| crystal | symmetry | system | method | remark | result |
|---|---|---|---|---|---|
| amorphous In-Ga oxide (In:Ga = 1:1) | - | In atom (bonded to 6 O; 3.53 Å from the defect) (the higher in coupling of 2 such) at interstitial H (charge -1; as H on metal; nearest metals Ga at 1.6 Å, In at 1.8 Å, Ga at 3.3 Å, In at 3.3 Å and In at 3.5 Å) | HSE06 on r2SCAN geometries | such values missed their lab check, which had only other elements; a learned potential made the glass; usually not the lowest form at this charge; includes a lasting rearrangement of the glass | C_Q (e²qQ/h) of ¹¹⁵In 82 MHz |
| Ni_Al substitution at the Σ5 (210)[001] STGB in Cu3Au-type Al$_{3}$Sc | - | areal solute density 0.89 atoms/nm² | DFT (r2SCAN) | - | nearest-neighbour Ni–Al spacing (minimum) 2.40 Å; solute-induced expansion normal to the boundary (relative to the clean boundary) -0.10 Å |
| reaction Ni(Cp)* + H* → Ni* + CpH* on Ni/Si-terminated NiSi(111) | - | - | harmonic transition-state theory on RPBE//rev-vdW-DF2 | the saddle is only one stage's, and another may be higher; DFT didn't follow the whole path | log10 of the forward rate coefficient in s⁻¹ per surface site at 200 °C, for unit coverages of the reactants -3.0; log10 of the forward rate coefficient in s⁻¹ per surface site at 300 °C, for unit coverages of the reactants -0.2; log10 of the forward rate coefficient in s⁻¹ per surface site at 400 °C, for unit coverages of the reactants 1.9; log10 k$_{b}$ (s⁻¹ per site, unit coverages) at 300 °C 5.1 |
| gaseous Al(vinyl)Cl | - | name: chloro(vinyl)aluminium | binary-encounter-Bethe (BEB) theory on Hartree-Fock orbitals with an ωB97M-V threshold | not checked against measurements | total ionisation cross section σ$_{ion}$ for 50 eV electrons 11.0 Å²; total ionisation cross section σ$_{ion}$ for 70 eV electrons 11.2 Å²; total ionisation cross section σ$_{ion}$ for 100 eV electrons 10.6 Å²; total ionisation cross section σ$_{ion}$ for 200 eV electrons 8.05 Å²; total ionisation cross section σ$_{ion}$ for 500 eV electrons 4.56 Å²; total ionisation cross section σ$_{ion}$ for 1000 eV electrons 2.73 Å² |
| amorphous Ga-Zn-O (Ga:Zn = 1:5) containing one interstitial N$_{2}$ molecule | - | at the edge of a void, where it stays intact as N$_{2}$ at net charge 0, neither N attached to a metal, electron chemical potential at the CBM, N$_{2}$ gas reservoir | DFT (r2SCAN) | a learned potential made the glass; not checked against measurements; without dispersion; one site in one model | formation energy of the defect in the 0 charge state 0.95 eV |
| hexagonal 2H-WS$_{2}$ (P63/mmc) with S sites 1.56% occupied by P (5.7×10²⁰ dopants/cm³) | - | periodically doped bulk layered solid, neutral dopants, cell held at the pristine r2SCAN+rVV10 size and shape, no spin-orbit interaction | r2SCAN on r2SCAN+rVV10 geometries | not checked against measurements | relative band velocity at E$_{F}$ (doped/undoped, with the dopant-array band-folding correction) 0.94; unfolded spectral weight at the Fermi level 81 %; projection of the band onto P atoms at the Fermi surface 5.4 %; Fermi-surface band character from the original atom on the dopant site, before substitution 0.5 % |
| amorphous InGaZnO$_{4}$ cooled from the melt at 3 K/ps | - | O atom (neighbours Ga at 1.80 Å (which has 3 O), In at 2.16 Å (5 O), In at 2.18 Å (6 O); 2.92 Å from the defect) at an O vacancy (charge +1; the missing O was bonded to 2 In and 1 Ga; nearest metals Ga at 1.7 Å, In at 1.9 Å, In at 2.4 Å, Zn at 3.2 Å and Zn at 3.3 Å) | HSE06 on r2SCAN geometries | a learned potential made the glass; this form is never the stable one in HSE06 | s contribution to the local spin moment in the PAW sphere 0.005 electrons; atomic p spin population (PAW sphere) 0.060 electrons |
| Mo2C | Pbcn | Cu migration by the vacancy mechanism, on Mo's site, paired with a vacancy of Mo, axes a < c < b | PBEsol on r2SCAN geometries | not checked against measurements; activation energies built on it missed their lab check | migration barrier E$_{m}$ (∥ [001]) 2.92 eV; upper bound on the migration barrier within the (010) plane 2.95 eV; upper bound on the 3D migration barrier 3.03 eV; highest transition-state energy among the impurity hops, referenced to the ground-state impurity–vacancy complex 1.10 eV |
| amorphous SiO$_{2}$ with 4.1 OH per 100 Å² of surface | - | reaction O-H* + HfI4 → O-HfI3* + HI at a full inhibitor layer of butylphosphonic acid (bound by BuPO3H2 + OH* → PC4H10O3* + H2O; 3.4 per nm²), less one molecule per cell,, lateral cell area: 1.45 nm² | optB88-vdW//r2SCAN+rVV10 | not checked against measurements; one patch of a glass that a learned potential made; the separated products may be too high; the slab has a lower form | overall reaction energy, separated reactants to separated products -0.85 eV |
| H$_{2}$O(ads) → OH(ads) + H(ads) on MoSi$_{2}$(112) (tetragonal, Si termination, O precoverage 7.3 nm⁻²) | - | simulation cell of 1.24 nm² in the surface plane | RPBE//rev-vdW-DF2 | the layer has a lower arrangement that the search missed; the barrier may be too high, as the path starts above the reactants' lowest state; the surface itself rearranges; counts from the reactant's rearranged layer; the top may be too high, as its layer is in a higher form than the reactant's; may include a further rebuilding of the surface | E$_{TS}$(covered) − E$_{TS}$(clean), both relative to the gas phase 0.18 eV |
| clean (0001) facet of Ru | - | reaction [C4H9S]* + HfCp(OMe)3 → OMe* + [C4H9S]Hf(C5H5)(OMe)2 (HfCp(OMe)3 = (cyclopentadienyl)trimethoxohafnium) at a full inhibitor layer of butanethiol (bound by BuSH → C4H9S* + ½ H2; 5.7 per nm²), less one molecule per cell,, cell footprint 1.57 nm², gas pressure set to 10 Pa | transition-state theory on r2SCAN+rVV10 | not checked against measurements; from a constrained structure, not a true saddle; the true top may be higher; with estimated vibrations | base-10 logarithm of the Arrhenius A factor for reaction from the adsorbed precursor state in s⁻¹ at 250 °C 8.4; lg(k/s⁻¹) for the reaction starting from the adsorbed state, 250 °C -17.0 |
| hydrogen-containing amorphous carbon (36 at.% H, cell formula C$_{96}$H$_{54}$) | - | one CO molecule, TS for passage through one cell's bottleneck, a ring of 23 C, centre 1.57 Å from the closest atom of the undisturbed matrix, closest approach of guest O to host H 2.06 Å | r2SCAN+rVV10 | the glass is a bond-switching model; for the intact gas, which may also react with the glass | highest harmonic frequency from the guest-only partial Hessian 2040 cm^-1; 2nd highest guest harmonic frequency in the frozen-host approximation 370 cm^-1; guest harm. vib. freq. (3rd highest, glass fixed) 290 cm^-1; 4th highest harmonic vibrational wavenumber of the guest in the rigid glass 230 cm^-1; 5th highest harmonic vibrational wavenumber of the guest in the rigid glass 210 cm^-1 |
| an O vacancy near the interface of SiO2 on Si(001) (model 2) | - | 0.3 Å into the amorphous SiO2 from interface 1, total charge 0, reaction: Si-Si + H2O → Si-OH + H-Si | RPBE + transition-state theory with a kT/h prefactor | one path at one site in one model; the bonds that change differ from those named; not checked against measurements | base-10 logarithm of the zero-point-corrected forward rate in s⁻¹ at 125 °C 9.8; base-10 logarithm of the zero-point-corrected forward rate in s⁻¹ at 400 °C 11.3; log10 k_−1 (k_−1 in s⁻¹, reverse step, ZPE-corrected) at 125 °C -8.6; log10 k_−1 (k_−1 in s⁻¹, reverse step, ZPE-corrected) at 400 °C 0.4 |
| gas-phase reaction SiMe3(hmds) → SiMe3 + hmds | - | hmds: bis(trimethylsilyl)amido | PBE0-D3(BJ) | not checked against measurements | bond dissociation enthalpy (BDE) at 298 K 434.9 kJ mol⁻¹; ΔrS(298 K, 1 bar) 235 J/(mol K) |
| near-interfacial H_i defect in an a-Al$_{2}$O$_{3}$/a-InGaZn$_{4}$O$_{7}$ stack | - | within amorphous InGaZn$_{4}$O$_{7}$, 2.2 Å off interface 1, attached to 1 O in charge state q = +1, to 2 Ga in charge state q = -1 | DFT (r2SCAN) | one site in one model; one charge is only metastable; the same calculation in HSE06 missed its lab check | +1/0 CTL referenced to the VBM of amorphous InGaZn$_{4}$O$_{7}$ 4.28 eV; +1/-1 CTL referenced to the VBM of amorphous InGaZn$_{4}$O$_{7}$ 2.60 eV |
| clean Ag(111) single-crystal surface | - | ordered monolayer of the phosphonic acid C18H39O3P (R-PO(OH)2 → RPO3H* + ½ H2, R = octadecyl) | r2SCAN+rVV10 on rev-vdW-DF2 geometries | this kind of calculation missed its lab check | packing density with the lowest energy per molecule among 3.47, 3.97 and 4.63 3.97 molecules/nm² |
| ZrO2 | P42/nmc | Mn on Zr's site, in the growth that favours it most, with chemical potentials relative to the elements of -2.88 eV for Mn and -7.84 eV for Zr | r2SCAN with HSE06 band edges | not checked against measurements | defect formation energy at the valence band maximum (q = +3) -1.51 eV; defect formation energy at the valence band maximum (q = +2) -0.73 eV; defect formation energy at the valence band maximum (q = +1) 0.16 eV; defect formation energy at the valence band maximum (q = 0) 1.45 eV; defect formation energy at the valence band maximum (q = -1) 4.01 eV; defect formation energy at the valence band maximum (q = -2) 6.98 eV |
| gas-phase ion-pair formation e⁻ + Mo(NtBu)(OH)2 → Mo(NtBu)(OH)⁺ + OH⁻ + e⁻ | - | - | B2GP-PLYP-D3(BJ)//ωB97X-D3(BJ) | not checked against measurements; a ground state's spin is unsure; spin-contaminated | minimum energy thermochemically required for the reaction at 0 K 9.63 eV |
| SrAuSi3 | I4mm | r2SCAN structure | r2SCAN with spin–orbit coupling + Boltzmann transport with a constant mean free path | the same calculation in r2SCAN missed its lab check; so anisotropic that a polycrystal's value can lie far from the mean | ordinary Hall coefficient R$_{0}$ at 295 K in a weak field parallel to a (negative for electron-like carriers) 7.62 ×10⁻¹⁰ m³/C; ordinary Hall coefficient R$_{0}$ in the low-field limit (T = 295 K, H ∥ c, negative for electrons) 6.68 ×10⁻¹⁰ m³/C; low-field ordinary Hall constant at 295 K, averaged over field directions (positive if hole-like) 7.30 ×10⁻¹⁰ m³/C |
| NH$_{2}$ adsorbed at the bare (010) face of β-Ga$_{2}$O$_{3}$ | - | not dissociated, surface concentration 0.73E14 cm-2 | r2SCAN+rVV10 | the gap nearly closes, so it's sensitive to the cell and method; the surface is metastable, as it has a lower form | nonlocal vdW term of the adsorption energy -0.10 eV; change in zero-point energy upon adsorption 0.24 eV; ω$_{max}$ of the adsorbate (harmonic) 3558 cm^-1 |
| AlMeCl2 adsorbed on amorphous HfO2 with 6.7 OH per nm² | - | not dissociated, surface concentration 0.84E14 cm-2 | r2SCAN+rVV10 | partly dissociated, with a bond stretched by over 18%; one small patch, and a learned potential made the glass | surface distortion energy 1.75 eV; molecular deformation energy on adsorption 2.44 eV; interaction energy between the deformed adsorbate and the deformed surface -6.93 eV; nonlocal vdW term of the adsorption energy -0.42 eV |
| one Mo atom on free-standing monolayer 1H-MoS2 with one S vacancy in the upper face, at 4% biaxial tension | - | where it lands from below | r2SCAN+rVV10 | - | Q$_{B}$(Mo) 0.67 e; Hirshfeld magnetic moment of Mo 0.00 Bohr magnetons; total magnetic moment 0 Bohr magnetons; minimum Mo–S separation 2.40 Å; minimum Mo-Mo distance 2.43 Å |
| CsCl-type NiAl(110) / 6 atomic planes of Ta-terminated anti-CdI2-type Ta2N(0001) / CsCl-type NiAl(110) junction | - | stack listed bottom to top, 8:11:8 surface unit cells, maximum strain 3.2%, twist between close-packed rows of successive crystals 8° then 8° | DFT (r2SCAN) | an idealized interface | net areal charge density σ$_{Bader}$ of the lower NiAl -1.2 e/nm²; net Bader charge of the Ta$_{2}$N normalised by interface area 2.3 e/nm²; net Bader charge per area of the upper NiAl -1.2 e/nm² |
| e + La(SH)$_{3}$ → SH + La(SH)$_{2}$+ + 2e (dissociative ionization, gas phase) | - | - | CCSD(T)//ωB97X-D3(BJ) | not checked against measurements | minimum energy thermochemically required for the reaction at 0 K 9.68 eV |
| alpha-stannous oxide | - | P in an interstitial position | HSE06 + a hydrogenic model with r2SCAN's band mass | an unsure finite-size correction; a lower state may be missing; this method missed its lab check | charge-state transition level (0/−) referenced to the VBM 0.11 eV; charge-state transition level (0/−) under the CBM 0.23 eV |
| reaction 4 RhAl(s) + RhH(PF3)4(g) → 4 AlF3(s) + 2 Rh2P(s) + RhP2(s) + 1/2 H2(g) | - | - | r2SCAN+rVV10//rev-vdW-DF2 | this method missed its lab check, putting depositions too far uphill | ΔE$_{elec}$ of reaction -18.99 eV; ΔG$_{rxn}$ (200 °C, each gas at 1 bar) -17.49 eV; ΔG$_{rxn}$ (300 °C, each gas at 1 bar) -17.17 eV; ΔG$_{rxn}$ (400 °C, each gas at 1 bar) -16.87 eV |
| amorphous In-Ga-Zn-O (In:Ga:Zn = 5:1:3) | - | O atom (bonded to 2 In and 1 Ga; 3.68 Å from the defect) at an O vacancy (charge 0; the missing O was bonded to 2 In, 1 Ga and 1 Zn; nearest metals Ga at 1.7 Å, Zn at 1.7 Å, In at 2.5 Å, In at 3.0 Å and Ga at 3.5 Å) | DFT (r2SCAN) | not checked against measurements; a learned potential made the glass; with the core hole its sign may differ | initial-state O 1s core-level shift (CLS) from the mean O binding energy in the defect-free film -0.08 eV; ΔE$_{B}$(O 1s, initial state) with respect to the same site in the defect-free cell -0.05 eV |
| decomposition of chemisorbed or physisorbed TiI4 to surface-bound TiI3 and I on Si/Ti-terminated Ti5Si3(0001) | - | - | harmonic transition-state theory on r2SCAN+rVV10//rev-vdW-DF2 | the same calculation in rev-vdW-DF2 missed its lab check on barriers; run without spin, with rev-vdW-DF2's change with spin added; the program warned about an electronic state; the barrier may be far too high, as the path may not begin at the reactant's lowest pose; it probably has a faster way to split | log10(k$_{f}$/s⁻¹) at 200 °C 4.0; log10(k$_{f}$/s⁻¹) at 300 °C 5.4; log10(k$_{f}$/s⁻¹) at 400 °C 6.5; log10 k$_{b}$ (s⁻¹ per site, unit coverages) at 300 °C -15.0; log10 of the reaction probability per incident gas molecule at 300 °C 0.0 |
| w-GaN:La with La at 8.33% of cation sites | - | (0001) film, biaxial strain ε = +1%, one quasi-random cation arrangement in a Ga$_{44}$La$_{4}$N$_{48}$ cell | r2SCAN+rVV10 | - | mean q$_{B}$(Ga) 1.64 e; mean q$_{B}$(La) 1.86 e; mean q$_{B}$(N) -1.66 e |
| aluminium arsenide (AlAs) | - | substitutional Ni impurity at the Al site, each chemical potential set to the energy per atom of the pure element | r2SCAN with HSE06 band edges | not checked against measurements | formation energy (E$_{F}$ = E$_{g}$/2) 2.17 eV; most stable charge state with the Fermi level at midgap -1 e |
| TS2 for cleavage of the Ge–O bond of the GeO$_{2}$ model cluster Ge(OH)$_{3}$-OGe(OH)$_{3}$ by NH$_{3}$ in water | - | 3 further explicit waters, etchant at 1 mol/L, associative path; at this point: Ge-O forms | B3LYP-D4/C-PCM | - | Ge-O bond distance (bond to the leaving group) 1.836 Å; unsigned wavenumber of the imaginary mode 70 cm^-1; Ge···O distance for the bond being formed 2.915 Å; entering group–reaction centre–leaving group angle 77 degrees |
| amorphous Si$_{3}$N$_{4}$ with 4.3 NH$_{2}$ and 4.3 NH per 100 Å² of surface | - | reaction N-H* + WCl5 → N-WCl4* + HCl at a full inhibitor layer of acetylacetone (enol) (bound by Hacac + NH2* → C5H7O2* + NH3; 3.4 per nm²), less one molecule per cell,, cell footprint 1.16 nm², gas pressure set to 10 Pa | transition-state theory on rev-vdW-DF2//r2SCAN+rVV10 | not checked against measurements; from a constrained structure, not a true saddle; its edge-sharing tetrahedra may be unusually reactive; one patch of a glass that a learned potential made; the slab has a lower form; the true top may be higher; with estimated vibrations | Arrhenius activation energy E$_{a}$ with the adsorbed state as initial state, T = 400 °C 2.13 eV; lg(k/s⁻¹) for the reaction starting from the adsorbed state, 400 °C -2.7; base-10 logarithm of the reactive sticking coefficient, 400 °C -9.5 |